hydroxylated monoclinic HfO2(-111) surface with 2.3 terminal and 2.3 bridging OH groups per nm², reaction [C4H9S]* + HfCl4 → Cl* + [C4H9S]HfCl3* at a full inhibitor layer of butanethiol (bound by BuSH + OH* → C4H9S* + H2O; 3.8 per nm²), 1.31 nm² cell
functional: rev-vdW-DF2//r²SCAN+rVV10
remark: not checked against measurements; the top may be a constrained point on the way into the layer; the top of the way in, as none of the reaction's own was located
transition-state energy (relative to the separated reactants): -0.16 eV

TiN(100) (clean surface), reaction GaMe3 → GaMe2* + Me* (GaMe3 = trimethylgallium) at a full inhibitor layer of butanethiol (bound by BuSH → C4H9S* + ½ H2; 5.6 per nm²), less one molecule per cell,, 1.78 nm² cell, gas at 10 Pa
functional: transition-state theory on rev-vdW-DF2//r²SCAN+rVV10
remark: not checked against measurements; from a constrained structure, not a true saddle; the inhibitors move aside, over an unknown barrier; the product can fall back, so it assumes a further step that takes 1 s; the reference layer relaxed to a lower form; with estimated vibrations
log10 of the net rate per site in s⁻¹, ignoring competing reactions (150 °C): -25.5
log10 of the net rate per site in s⁻¹, ignoring competing reactions (250 °C): -23.6
log10 of the net rate per site in s⁻¹, ignoring competing reactions (350 °C): -22.2

W(110) (clean surface), (tert-butylimido)tris(dimethylamido)tantalum adsorbed on a full inhibitor layer of aniline (bound by aniline → C6H6N* + ½ H2; 2.7 per nm²), less one molecule per cell,, 1.48 nm² cell
functional: r²SCAN+rVV10
remark: its electronic state is in doubt
shortest distance from the molecule's H to the surface's W: 2.41 Å
height of the precursor's Ta above the undisturbed layer's top heavy atom: 3.3 Å
net Bader charge of the adsorbed molecule: -0.04 e

Ru(0001) (clean surface), reaction Ru(EtCp)2 → C14H17Ru* + H* (by C-H scission; Ru(EtCp)2 = bis(ethylcyclopentadienyl)ruthenium) at a full inhibitor layer of p-toluidine (bound by toluidine → C7H8N* + ½ H2; 1.9 per nm²), less one molecule per cell,, 1.57 nm² cell
functional: rev-vdW-DF2//r²SCAN+rVV10
remark: not checked against measurements; a higher saddle may lie on the way
transition-state energy (relative to the separated reactants): -0.86 eV
activation barrier (from the adsorbed state): 1.10 eV
shift of the transition-state energy by the inhibitor (inhibited less uninhibited surface, each at its best site): 0.98 eV

amorphous SiO2 with 4.1 OH/nm², bis(ethylcyclopentadienyl)ruthenium adsorbed on a full inhibitor layer of (dimethylamino)dimethyl(octyl)silane (bound by SiMe2(nOct)(NMe2) + H* → SiC10H23* + C2H7N; 2.8 per nm²), less one molecule per cell,, 1.45 nm² cell
functional: transition-state theory on ωB97M-V//r²SCAN+rVV10
remark: not checked against measurements; a better pose may have been missed; one patch of a glass that a learned potential made; the reference layer relaxed to a lower form; the slab has a lower form; with estimated vibrations
Arrhenius activation energy of molecular desorption (250 °C): 0.87 eV
log10 of the rate constant of molecular desorption in s⁻¹ (150 °C): 7.8
log10 of the rate constant of molecular desorption in s⁻¹ (250 °C): 9.9
log10 of the rate constant of molecular desorption in s⁻¹ (350 °C): 11.2

Cu(110) (clean surface), reaction [C4H9S]* + MoO2Cl2 → Cl* + [C4H9S]MoO2Cl at a full inhibitor layer of butanethiol (bound by BuSH → C4H9S* + ½ H2; 5.6 per nm²), 1.08 nm² cell
functional: r²SCAN+rVV10
remark: not checked against measurements; a lower path may exist; the top may be a constrained point on the way into the layer
transition-state energy (relative to the separated reactants): 1.56 eV